| compound | symmetry | case | functional | result |
|---|---|---|---|---|
| MgFeRh₄Al₂ | P4/mmm | - | r2SCAN+rVV10 | density of states within about 0.4 eV of the Fermi level 0.208 states/eV per atom; spin polarisation near the Fermi level 5.68 %; largest spin moment on one atom 3.430 μB |
| WPt2 | Immm | Cd substituting for W, 1 in 9 | mBEEF | density of states within about 0.4 eV of the Fermi level 0.533 states/eV per atom |